Simulation summary

compound  system  theory  remark  result
2×1-reconstructed silicon (001) surface passivated with hydrogen  reaction Ga(CH3)3(g) + H* → Ga(CH3)2* + CH4(g) (exchange with a surface group; the two bonds swap partners) at a surface Si atom, 2.36 nm² cell  HSE06-D3(BJ)//r2SCAN+rVV10 with a CCSD(T) cluster correction  not checked against measurements  adsorption energy prior to reaction (negative values indicate binding) -0.51 eV; net energy change from isolated reactants to isolated products -0.96 eV; reaction energy ΔE from non-interacting reactants to adsorbed products, desorption not included -1.14 eV; desorption energy of the gaseous byproduct 0.18 eV
α-cristobalite SiO2(101) with 4.9 single silanols per nm²  reaction O-Si(nPr)(OMe)2* + H → O-Si(OMe)2* + C3H8 (ligand's removal by a hydrogen atom; following O-H* + Si(nPr)(OMe)3 → O-Si(nPr)(OMe)2* + MeOH; the grafted Si is bonded to one O of the surface), 1.63 nm² cell  ωB97M-V//r2SCAN+rVV10 with a CCSD(T) cluster correction  not checked against measurements  adsorption energy prior to reaction, negative for binding -0.01 eV; E(separated products) − E(separated reactants) -0.23 eV; product-complex energy relative to the separated reactants (products adsorbed, not yet desorbed) -0.56 eV; desorption energy E_des (gaseous product) 0.33 eV
Si0.5Ge0.5(001)-(2×1) with H background coverage around the reaction site  reaction SiH2Cl2(g) → SiH2Cl* + Cl* (dissociative adsorption) at the two atoms of one dimer (bare Si and bare Si), 2.46 nm² cell  HSE06-D3(BJ)//r2SCAN+rVV10  not checked against measurements; one random arrangement of the alloy  adsorption energy prior to reaction, negative for binding -0.56 eV; energy of the product relative to the separated reactants -2.53 eV